DFT results

With r2SCAN, we obtain for Zr<sub>2</sub>CoGe<sub>2</sub> in C2/m, no. 12 a formation energy of -0.76 eV/atom.
Calculations on V3GeC2 in P63/mmc with r2SCAN yield a bulk modulus of 201 GPa.
Calculations on the (101) surface plane of HfZrP in Pnma, no. 62 with r2SCAN (remark: on (101), next to Hf and Zr) yield an energy of H2's fragments side by side in r2SCAN of -2.32 eV.
With r2SCAN, we obtain for Nd(OH)<sub>2</sub>Br in P2<sub>1</sub>/m, no. 11 a formation energy of -2.17 eV/atom.